α-NaCoO₂ | HSE06 | computed band gap: 4.09 eV
Hf2Mn3Ga (R-3m), +0.5% biaxial strain in the (0001) plane | mBEEF | computed band gap: 0.00 eV
Ba₃Sr₃As₂PBr₃ (Cm) | MS2 | computed band gap: 1.58 eV
Ga₂AlBP₄ (Amm2), -3% strain applied along the [010] axis | HSE06 | computed band gap: 1.51 eV
MnNi (Pmmn) | HSE06 | computed band gap: 0.00 eV; vs experiment: MnNi (L1_0, P4/mmm): band gap 0 eV (a metal, no gap)
RaAuSF (P4/nmm) | PBEsol+SOC (remark: doubtful: the gap is so narrow that the bands may be crossed or inverted) | computed band gap: 0.10 eV
ZnGaPS (R3m) | HSE06 | computed band gap: 2.78 eV
zinc-blende MgSe (F4̄3m), -1.2% biaxial strain parallel to (111) | PBEsol | computed band gap: 2.53 eV; vs experiment: unstrained MgSe (zinc blende, F-43m): band gap 4.05 eV (300 K)
beta-Si₃N₄, at a pressure of 3 GPa | DD-RSH-CAM | computed band gap: 7.05 eV; vs experiment: Si3N4 (amorphous) at ambient pressure: band gap 5.0 eV (298 K)
Fr₂Au₆Se₃S (Cm) | HSE06 | computed band gap: 2.47 eV
SrInAlGe₂ (P3m1) | MGGAC (remark: doubtful: so small a gap may close between the k-points) | computed band gap: 0.08 eV
Pt2Mo-type MoNi₂, -3% biaxial strain parallel to (001) | HSE06 | computed band gap: 0.00 eV